Simulation summary

At the r²SCAN level, Ag$_{2}$O$_{4}$PRb (#121) shows an energy above hull (E$_{hull}$) of 0.0 meV per atom, an atomization energy per atom of 4.27 eV/atom and a mass density of 5.50 g/cm³.

According to r²SCAN, AgAs$_{2}$CuSr$_{2}$ (#187) has an energy above hull (E$_{hull}$) of 26 meV per atom, an atomization energy per atom of 3.59 eV/atom and a mass density of 5.79 g/cm³.